DFT results

amorphous oxide with a metal composition of In:Ga:Zn = 5:1:6, metal atom (of those within 4 Å) whose 1s level changes most at an O vacancy (charge +2) / HSE06 ΔSCF on r2SCAN geometries (remark: not checked against measurements; a learned potential made the glass; some sites aren't minima in HSE06; some sites include a lasting rearrangement of the glass) / scatter (1σ) of the core-level In 3d binding-energy shift (over 8 sites where that is In) 0.25 eV
zircon-type ZrSiO4, La_Si defect / DFT-r2SCAN / distance from the La atom to its nearest neighbour, O (charge -1) 2.13 Å / displacement of the La atom from the lattice site (charge -1) 0.84 Å
(110)-oriented TiO2/ZrO2 superlattice in the rutile structure, 1/3 cation monolayers per period, unstressed, Pm symmetry, axes as in the undistorted rutile cell, a ≤ b / DFT (LDA) (remark: not checked against measurements; undoped rutile TiO2 comes out much too soft) / mean polar displacement of Ti along a 0.129 Å / mean polar displacement of Ti along b 0.129 Å / mean polar displacement of Ti along c 0.051 Å
α-cristobalite SiO2(101) with 4.9 single silanols per nm², reaction O-Hf(NEtMe)3* + N2H4 → O-Hf(NEtMe)2(NHNH2)* + HNEtMe (co-reactant's ligand exchange; following O-H* + Hf(NEtMe)4 → O-Hf(NEtMe)3* + HNEtMe; the grafted Hf is bonded to one O and one OH of the surface), 1.63 nm² cell / transition-state theory on ωB97M-V//r2SCAN+rVV10 (remark: r2SCAN+rVV10 missed its lab check on barriers; a barrierless path may exist; a higher saddle may lie on the way; a lower path may exist) / log10 of the rate constant of crossing the barrier in s⁻¹ (from the adsorbed state, 400 °C) 3.8
diamond cubic Si, Nb_i defect, charge +1, spin 1, about C3v symmetry, nucleus: Si with 4 Si at 2.35 to 2.36 Å, 4.52 Å from the atom with the most spin, mean of 3 alike / PBEsol on HSE06 geometries (remark: sensitive to the k-mesh) / net spin on the atom (in its Voronoi cell) 0.009 electrons
Ca single atom on defective free-standing 1H-MoS2 monolayer with a four-atom vacancy (1 Mo + 3 neighbouring S) cut from the upper side / rev-vdW-DF2 on r2SCAN+rVV10 geometries (remark: not checked against measurements; leaving the opening costs more) / barrier to pass through the sheet from where it lands (from above) 1.29 eV / barrier to pass through the sheet from where it lands (from below) 1.24 eV
hydrogen adatom on a single layer of InSe in vacuum, with no substrate / DFT-HSE06 (remark: the same atoms are lower as another defect; not checked against measurements) / formation energy when neutral (from H2 gas) 1.71 eV
Σ35 (513)[11-2] symmetric tilt grain boundary in CsCl-type IrAl / DFT-r2SCAN / shortest Al-Al distance 2.68 Å / shortest Al-Ir distance 2.41 Å / shortest Ir-Ir distance 2.46 Å